- ZrO2 in the polar orthorhombic Pca2_1 structure with Al replacing 3.12% and Ga replacing 3.12% of the cations, charge-balanced by vacancies on 1.56% of the O sites, stress-free, Zr30AlGaO63 SQS supercell, one configuration: r2SCAN+rVV10 cell volume divided by the number of cation sites 33.67 Å^3, mean polar shift of the anions from ideal fluorite positions 0.234 Å
- polar orthorhombic (Pca21) ZrO2 with Ti on 18.8% of the cation sites, cell relaxed to zero stress, single Zr26Ti6O64 SQS, lowest-energy polarization inversion path found with no imposed uniformity, 32 f.u.: r2SCAN+rVV10 (remark: the saddle is unconfirmed) volume per cation at the transition state 33.48 Å^3, calculated bandgap (at the transition state) 3.42 eV
- non-polar orthorhombic (Pbcn) Hf0.5Zr0.5O2 with Sn on 6.25% of the cation sites, stress-free, one quasi-random Hf15Zr15Sn2O64 cell: r2SCAN+rVV10 cell volume divided by the number of cation sites 36.56 Å^3
- Lu/Ta co-substituted Pca2₁ Hf0.5Zr0.5O2 (Lu on 12.5% of cation sites, Ta on 12.5% of cation sites), σ = 0, Hf12Zr12Lu4Ta4O64 SQS (one configuration), homogeneous P reversal through Pbcm, O anions traversing the metal planes: r2SCAN+rVV10 volume per cation at the transition state 32.82 Å^3, calculated bandgap (at the transition state) 3.96 eV
- Sb-doped polar orthorhombic HfO2 (Pca2₁) with Sb on 18.8% of cation sites and charge-compensating vacancies on 4.69% of O sites, σ = 0, Hf26Sb6O61 SQS (one configuration), homogeneous P reversal through Pbcm, O anions traversing the metal planes: r2SCAN+rVV10 volume per cation at the transition state 33.48 Å^3, calculated bandgap (at the transition state) 2.02 eV
- Sc-doped polar orthorhombic Hf0.5Zr0.5O2 (Pca2₁) with Sc on 6.25% of cation sites and charge-compensating vacancies on 1.56% of O sites, (001) film, in-plane biaxial strain +3%, a single quasi-random Hf15Zr15Sc2O63 configuration: r2SCAN+rVV10 cell volume divided by the number of cation sites 34.97 Å^3, mean polar shift of the anions from ideal fluorite positions 0.235 Å, σ∥ (mean in-plane stress, tensile positive) 11.3 GPa
- antipolar o-HfO2 (Pbca) containing 6.25% Y and 3.12% Si on a cation basis plus compensating V_O on 1.56% of the O sublattice, stress-free, Hf29Y2SiO63 SQS supercell, one configuration: r2SCAN+rVV10 cell volume divided by the number of cation sites 33.16 Å^3
- magnesium- and niobium-codoped wurtzite GaN, with 4.17% and 2.08% of cation sites occupied, respectively, stress-free, Ga45Mg2NbN48 SQS supercell, one configuration: r2SCAN+rVV10 cell volume divided by the number of cation sites 22.85 Å^3, c/a ratio 1.624, mean wurtzite internal parameter u 0.3774
- layered hexagonal GaN doped with 16.7 cat% B, held flat, epitaxially strained to the (0001) plane of the wurtzite phase at +2% biaxial strain, single Ga40B8N48 SQS: r2SCAN+rVV10 cell volume divided by the number of cation sites 21.72 Å^3, c/a ratio 1.633, σ∥ (mean in-plane stress, tensile positive) -0.3 GPa
- polar orthorhombic (Pca21) HfO2 with La on 6.25% of the cation sites, Y on 6.25% of the cation sites and compensating vacancies on 3.12% of the O sites, stress-free, one quasi-random Hf28La2Y2O62 cell: r2SCAN+rVV10 cell volume divided by the number of cation sites 34.17 Å^3, mean polar shift of the anions from ideal fluorite positions 0.227 Å
- layered hexagonal GaN doped with 16.7 cat% Sc, held flat, epitaxially strained to the (0001) plane of the wurtzite phase at 0% biaxial strain, single Ga40Sc8N48 SQS: r2SCAN+rVV10 cell volume divided by the number of cation sites 22.43 Å^3, c/a ratio 1.530, σ∥ (mean in-plane stress, tensile positive) -19.9 GPa
- ZrO2 in the polar orthorhombic Pca2_1 structure with La replacing 12.5% and Ti replacing 6.25% of the cations, charge-balanced by vacancies on 3.12% of the O sites, stress-free, Zr26La4Ti2O62 SQS supercell, one configuration: r2SCAN+rVV10 (remark: the polar phase is strongly distorted) cell volume divided by the number of cation sites 34.91 Å^3, mean polar shift of the anions from ideal fluorite positions 0.172 Å